Simulation summary

amorphous SiO2 with 4.1 OH per 100 Å² of surface, hydridodimethylaluminium adsorbed on a full inhibitor layer of (dimethylamino)trimethylsilane (bound by SiMe3(NMe2) + H* → SiC3H9* + C2H7N; 2.8 per nm²), less one molecule per cell,, 1.45 nm² cell by transition-state theory on HSE06-D3(BJ)//r²SCAN+rVV10 (remark: not checked against measurements; one patch of a glass that a learned potential made; the slab has a lower form; with estimated vibrations) -> activation energy for molecular desorption from the Arrhenius equation at 250 °C 0.93 eV, lg(k_des/s⁻¹), molecular desorption, T = 150 °C 7.8, lg(k_des/s⁻¹), molecular desorption, T = 250 °C 10.0, lg(k_des/s⁻¹), molecular desorption, T = 350 °C 11.4
O-terminated TiN(111) with 1 ML O on the sites of the next N layer and H on 1/3 of the O atoms, reaction Ru(C6H6)(chd) → Ru(C6H6)* + chd (Ru(C6H6)(chd) = (benzene)(1,3-cyclohexadiene)ruthenium), 0.93 nm² cell by r²SCAN+rVV10 -> d(Ru–O) of the new bond in the product 2.13 Å
amorphous HfO2 with 6.7 OH per 100 Å² of surface, reaction Si3H8 → SiH(SiH3)2* + H*, 1.19 nm² cell, gas at 10 Pa by transition-state theory on optB88-vdW//r²SCAN+rVV10 (remark: r2SCAN+rVV10 missed its lab check on sticking probabilities; one patch of a glass that a learned potential made; with estimated vibrations) -> base-10 logarithm of the unimolecular rate constant from the adsorbed state in s⁻¹ at 250 °C 0.4
amorphous Al2O3 with 7.2 OH per 100 Å² of surface, reaction O-[C4H12NSi]* + MoO2(acac)2 → O-MoO(acac)2(O[C4H12NSi])* (MoO2(acac)2 = bis(acetylacetonato)dioxomolybdenum) at a full inhibitor layer of bis(dimethylamino)dimethylsilane (bound by SiMe2(NMe2)2 + H* → SiC4H12N* + C2H7N; 1.8 per nm²), 1.11 nm² cell by HSE06-D3(BJ)//r²SCAN+rVV10 (remark: not checked against measurements; one patch of a glass that a learned potential made; the slab has a lower form) -> transition-state energy relative to the separated reactants 2.10 eV, reaction energy before product desorption, relative to the separated reactants -0.59 eV
bare W(110), reaction [C5H14NSi]* + Si(OH)(OtBu)3 → OH* + [C5H14NSi]Si(OtBu)3* (Si(OH)(OtBu)3 = tris(tert-butoxy)(hydroxy)silane) at a full inhibitor layer of (dimethylamino)trimethylsilane (bound by SiMe3(NMe2) → SiC5H14N* + ½ H2; 2.0 per nm²), less one molecule per cell,, 1.48 nm² cell by optB88-vdW//r²SCAN+rVV10 (remark: not checked against measurements; from a constrained structure, not a true saddle) -> transition-state energy relative to the separated reactants 2.16 eV, transition-state energy relative to the adsorbed state 3.83 eV
bare Mo(110), reaction [C4H7O]* + MoF6 → F* + [C4H7O]MoF5* at a full inhibitor layer of butanal (bound by butanal → C4H7O* + ½ H2; 5.9 per nm²), 1.54 nm² cell, gas at 10 Pa by transition-state theory on optB88-vdW//r²SCAN+rVV10 (remark: not checked against measurements; each molecule is taken to wait as the bound ion; from a constrained structure, not a true saddle; other bonds change too; the adsorbed precursor is ionized, so this holds only at about one per cell; the top may be a constrained point on the way into the layer; with estimated vibrations) -> base-10 logarithm of the unimolecular rate constant from the adsorbed state in s⁻¹ at 400 °C 1.0
clean Ru(0001), reaction C2H5S* + H2O → C2H6S + OH* at a full inhibitor layer of diethyl sulfide (bound by Et2S → C2H5S* + C2H5*; 2.5 per nm²), 1.57 nm² cell, gas at 10 Pa by transition-state theory on rev-vdW-DF2//r²SCAN+rVV10 (remark: r2SCAN+rVV10 missed its lab check on layers' densities and losses; the loss may only thin the layer; the reference surface relaxed to a lower form) -> log10 of the net rate per site in s⁻¹ at 150 °C, ignoring competing reactions -14.8, log10 of the net rate per site in s⁻¹ at 250 °C, ignoring competing reactions -10.9, log10 of the net rate per site in s⁻¹ at 350 °C, ignoring competing reactions -8.2, log10 of the net rate per site in s⁻¹ at 450 °C, ignoring competing reactions -6.3
clean Cu(111), reaction Ru(EtCp)2 → Ru(EtCp)* + EtCp* (Ru(EtCp)2 = bis(ethylcyclopentadienyl)ruthenium) at a full inhibitor layer of 1,2,4-triazole (bound by triazole → C2H2N3* + ½ H2; 5.4 per nm²), less one molecule per cell,, 1.48 nm² cell by optB88-vdW//r²SCAN+rVV10 (remark: not checked against measurements; a lower path may exist; from a constrained structure, not a true saddle; the inhibitors move aside, over an unknown barrier) -> transition-state energy relative to the separated reactants 1.52 eV, transition-state energy relative to the adsorbed state 2.47 eV
a-Si3N4 with 4.3 NH2/nm² and 4.3 NH/nm², reaction N-H* + Ru(tmm)(CO)3 → N-Ru(CO)3(tmm·H)* (Ru(tmm)(CO)3 = tricarbonyl(trimethylenemethane)ruthenium) at a full inhibitor layer of octylphosphonic acid (bound by OctPO3H2 + NH2* → PC8H18O3* + NH3; 4.3 per nm²), less one molecule per cell,, 1.16 nm² cell, gas at 10 Pa by transition-state theory on ωB97M-V//r²SCAN+rVV10 (remark: not checked against measurements; a lower path may exist; energies may be too low, as the slab itself rearranged; from a constrained structure, not a true saddle; its edge-sharing tetrahedra may be unusually reactive; one patch of a glass that a learned potential made; the final products' energy is unknown; the reference layer relaxed to a lower form; the slab has a lower form; with estimated vibrations) -> log10 of the net rate per site in s⁻¹ at 150 °C, ignoring competing reactions -63.3, log10 of the net rate per site in s⁻¹ at 250 °C, ignoring competing reactions -51.3, log10 of the net rate per site in s⁻¹ at 350 °C, ignoring competing reactions -43.1
Si(100)-(2×1), with one OH and one H on each dimer, and every OH on the same side of the row, reaction O-H* + Ru(dmbd)(CO)3 → O-Ru(CO)3(dmbd·H)* (Ru(dmbd)(CO)3 = tricarbonyl(2,3-dimethylbutadiene)ruthenium), 1.18 nm² cell by optB88-vdW//r²SCAN+rVV10 (remark: r2SCAN+rVV10 missed its lab check on barriers; the saddle may be that of another motion) -> transition-state energy relative to the adsorbed state 1.33 eV, transition-state energy relative to the separated reactants 0.48 eV
Co native oxide surface model: wurtzite CoO(0001), 5.7 OH/nm², all bridging, reaction HfCp2Me2 → Hf(C5H5)2Me* + Me* (HfCp2Me2 = bis(cyclopentadienyl)dimethylhafnium), 1.40 nm² cell, gas at 10 Pa by transition-state theory on HSE06-D3(BJ)//r²SCAN+rVV10 (remark: r2SCAN+rVV10 missed its lab check on sticking probabilities; a lower path may exist) -> base-10 logarithm of the unimolecular rate constant from the adsorbed state in s⁻¹ at 250 °C 6.1